Calculated properties

compound, symmetry, functional, remark, result
ScTiCu4, P4/mmm, DFT (r2SCAN), the magnetic order is undecided, highest magnetic moment on any atom 0.36 μ_B; saturation magnetisation μ_0M_s 0.00 T; magnitude of the spin polarization at the Fermi level 0.0 %; energetic preference for ferromagnetism over the lowest-lying alternative ordering -3 meV per magnetic atom
In1 N2 Ta1, #187, DFT (r2SCAN), -, highest magnetic moment on any atom 0.11 μ_B; saturation magnetisation μ_0M_s 0.05 T; magnitude of the spin polarization at the Fermi level 73 %; energetic preference for ferromagnetism over the lowest-lying alternative ordering 8.5 meV per magnetic atom
La2GdGaO6, Cmc21, DFT (r2SCAN), -, highest magnetic moment on any atom 6.86 μ_B; saturation magnetisation μ_0M_s 0.00 T; energetic preference for ferromagnetism over the lowest-lying alternative ordering -2 meV per magnetic atom
CeNi4In, F-43m, DFT (r2SCAN), -, highest magnetic moment on any atom 0.15 μ_B; saturation magnetisation μ_0M_s 0.05 T; magnitude of the spin polarization at the Fermi level 5 %; energetic preference for ferromagnetism over the lowest-lying alternative ordering 1 meV per magnetic atom
Co2 Ge2 Tb1, #139, DFT (r2SCAN), 4f moments left out, highest magnetic moment on any atom 0.94 μ_B; saturation magnetisation μ_0M_s 0.00 T; magnitude of the spin polarization at the Fermi level 0.0 %; energetic preference for ferromagnetism over the lowest-lying alternative ordering -34 meV per magnetic atom
Ca1 Sc2 Si2 Th1, #129, DFT (r2SCAN), the magnetic order is undecided, highest magnetic moment on any atom 0.09 μ_B; saturation magnetisation μ_0M_s 0.02 T; magnitude of the spin polarization at the Fermi level 27 %; energetic preference for ferromagnetism over the lowest-lying alternative ordering 0.7 meV per magnetic atom
Gd1 La3 O6, #6, DFT (r2SCAN), -, highest magnetic moment on any atom 6.85 μ_B; saturation magnetisation μ_0M_s 0.00 T; energetic preference for ferromagnetism over the lowest-lying alternative ordering -1 meV per magnetic atom
AcTe, Pm-3m, r²SCAN+rVV10, -, highest magnetic moment on any atom 0.29 μ_B; saturation magnetisation μ_0M_s 0.12 T; magnitude of the spin polarization at the Fermi level 0.0 %; energetic preference for ferromagnetism over the lowest-lying alternative ordering 40 meV per magnetic atom
Ba4Cu2O7, C2/m, DFT (r2SCAN), the magnetic order is undecided, highest magnetic moment on any atom 0.25 μ_B; saturation magnetisation μ_0M_s 0.04 T; magnitude of the spin polarization at the Fermi level 63 %; energetic preference for ferromagnetism over the lowest-lying alternative ordering 0.0 meV per magnetic atom
Fe4 Ge1 Si3 U2, #38, DFT (r2SCAN), -, highest magnetic moment on any atom 2.60 μ_B; saturation magnetisation μ_0M_s 0.33 T; magnitude of the spin polarization at the Fermi level 33 %; energetic preference for ferromagnetism over the lowest-lying alternative ordering -63 meV per magnetic atom
ScIrBi, I4mm, r²SCAN+rVV10, -, highest magnetic moment on any atom 0.14 μ_B; saturation magnetisation μ_0M_s 0.01 T; magnitude of the spin polarization at the Fermi level 1 %; energetic preference for ferromagnetism over the lowest-lying alternative ordering 4 meV per magnetic atom
MgNbF6, R-3, DFT (r2SCAN), the magnetic order is undecided, highest magnetic moment on any atom 0.49 μ_B; saturation magnetisation μ_0M_s 0.10 T; energetic preference for ferromagnetism over the lowest-lying alternative ordering 0.0 meV per magnetic atom
Br1 Eu2 H3, #164, DFT (r2SCAN), the magnetic order is undecided, highest magnetic moment on any atom 6.66 μ_B; saturation magnetisation μ_0M_s 1.61 T; energetic preference for ferromagnetism over the lowest-lying alternative ordering 0.0 meV per magnetic atom
GdHI, P-6m2, DFT (r2SCAN), -, highest magnetic moment on any atom 7.04 μ_B; saturation magnetisation μ_0M_s 1.39 T; magnitude of the spin polarization at the Fermi level 26 %; energetic preference for ferromagnetism over the lowest-lying alternative ordering 20 meV per magnetic atom
Gd3YO6, R-3, DFT (r2SCAN), -, highest magnetic moment on any atom 6.84 μ_B; saturation magnetisation μ_0M_s 0.00 T; energetic preference for ferromagnetism over the lowest-lying alternative ordering -4 meV per magnetic atom
CeCo2Ge2, I4/mmm, DFT (r2SCAN), -, highest magnetic moment on any atom 1.05 μ_B; saturation magnetisation μ_0M_s 0.14 T; magnitude of the spin polarization at the Fermi level 17 %; energetic preference for ferromagnetism over the lowest-lying alternative ordering -29 meV per magnetic atom
As2 Mo1 Nb1 S4, #160, DFT (r2SCAN), the magnetic order is undecided, highest magnetic moment on any atom 0.39 μ_B; saturation magnetisation μ_0M_s 0.00 T; magnitude of the spin polarization at the Fermi level 0.0 %
FeCoP, Pnma, DFT (r2SCAN), -, highest magnetic moment on any atom 2.15 μ_B; saturation magnetisation μ_0M_s 0.78 T; magnitude of the spin polarization at the Fermi level 42 %; energetic preference for ferromagnetism over the lowest-lying alternative ordering 33 meV per magnetic atom
Ca2 Fe12 P7, #174, DFT (r2SCAN), the magnetic order is undecided, highest magnetic moment on any atom 2.93 μ_B; saturation magnetisation μ_0M_s 0.15 T; magnitude of the spin polarization at the Fermi level 21 %; energetic preference for ferromagnetism over the lowest-lying alternative ordering -54 meV per magnetic atom
La2AgIn, Fm-3m, DFT (PBE), -, highest magnetic moment on any atom 0.09 μ_B; saturation magnetisation μ_0M_s 0.04 T; magnitude of the spin polarization at the Fermi level 19 %; energetic preference for ferromagnetism over the lowest-lying alternative ordering 2 meV per magnetic atom
YZrV2Si2, P4mm, DFT (r2SCAN), the magnetic order is undecided, highest magnetic moment on any atom 0.12 μ_B; saturation magnetisation μ_0M_s 0.06 T; magnitude of the spin polarization at the Fermi level 42 %; energetic preference for ferromagnetism over the lowest-lying alternative ordering 0.6 meV per magnetic atom
Ba2 Cr1 Fe1 O8, #11, r²SCAN+U, -, highest magnetic moment on any atom 1.43 μ_B; saturation magnetisation μ_0M_s 0.00 T; energetic preference for ferromagnetism over the lowest-lying alternative ordering -4 meV per magnetic atom
Co2NiGa3, Cmmm, DFT (r2SCAN), -, highest magnetic moment on any atom 0.90 μ_B; saturation magnetisation μ_0M_s 0.27 T; magnitude of the spin polarization at the Fermi level 21 %; energetic preference for ferromagnetism over the lowest-lying alternative ordering 25 meV per magnetic atom
β-NbRu, -, DFT (r2SCAN), -, highest magnetic moment on any atom 0.43 μ_B; saturation magnetisation μ_0M_s 0.18 T; magnitude of the spin polarization at the Fermi level 50 %; energetic preference for ferromagnetism over the lowest-lying alternative ordering 17 meV per magnetic atom
Co2 Ga1 Ge1 Th1, #107, DFT (r2SCAN), -, highest magnetic moment on any atom 1.31 μ_B; saturation magnetisation μ_0M_s 0.00 T; magnitude of the spin polarization at the Fermi level 0.0 %; energetic preference for ferromagnetism over the lowest-lying alternative ordering -31.5 meV per magnetic atom
Pd2 Tl1 Y5, #123, DFT (r2SCAN), the magnetic order is undecided, highest magnetic moment on any atom 0.33 μ_B; saturation magnetisation μ_0M_s 0.00 T; magnitude of the spin polarization at the Fermi level 0.0 %; energetic preference for ferromagnetism over the lowest-lying alternative ordering 0.0 meV per magnetic atom
La1 Ni2 O6 Sr1, #155, r²SCAN+U, -, highest magnetic moment on any atom 1.04 μ_B; saturation magnetisation μ_0M_s 0.10 T; magnitude of the spin polarization at the Fermi level 100 %; energetic preference for ferromagnetism over the lowest-lying alternative ordering 87 meV per magnetic atom
As2 Ba1 V2, #139, DFT (r2SCAN), -, highest magnetic moment on any atom 1.54 μ_B; saturation magnetisation μ_0M_s 0.00 T; magnitude of the spin polarization at the Fermi level 0.0 %; energetic preference for ferromagnetism over the lowest-lying alternative ordering -122 meV per magnetic atom
Hf2Pb2B, P-3m1, DFT (r2SCAN), -, highest magnetic moment on any atom 0.09 μ_B; saturation magnetisation μ_0M_s 0.08 T; magnitude of the spin polarization at the Fermi level 21 %
Mo2 N3 Sr1, #65, r²SCAN+rVV10, the magnetic order is undecided, highest magnetic moment on any atom 0.30 μ_B; saturation magnetisation μ_0M_s 0.00 T; magnitude of the spin polarization at the Fermi level 0.0 %; energetic preference for ferromagnetism over the lowest-lying alternative ordering -4 meV per magnetic atom
Co1 Ga2 Y1, #63, DFT (r2SCAN), -, highest magnetic moment on any atom 0.92 μ_B; saturation magnetisation μ_0M_s 0.00 T; magnitude of the spin polarization at the Fermi level 0.0 %; energetic preference for ferromagnetism over the lowest-lying alternative ordering -14 meV per magnetic atom
BaLa2Cu2O6, I4/mmm, DFT (r2SCAN), -, highest magnetic moment on any atom 0.49 μ_B; saturation magnetisation μ_0M_s 0.00 T; energetic preference for ferromagnetism over the lowest-lying alternative ordering -69 meV per magnetic atom